Compound, Symmetry, Case, Method, Result
Mg2CoSn, No. 194, "+2% uniaxial strain along [11-20], other dimensions held", r2SCAN, lowest zone-centre optic mode frequency (negative when imaginary) 79.62 1/cm
Rb2Na2SeTe, P4mm, -, PBEsol, lowest zone-centre optic mode frequency (negative when imaginary) 52.96 1/cm; direction-averaged optical dielectric constant 4.198; average lattice thermal conductivity at 300 K 1.028 W/mK; lattice contribution to the thermal conductivity normal to the c axis at 300 K 1.133 W/mK; c-axis phonon thermal conductivity κ_ph at T = 300 K 0.819 W/mK; average lattice thermal conductivity of the isotopically pure crystal at 300 K 1.033 W/mK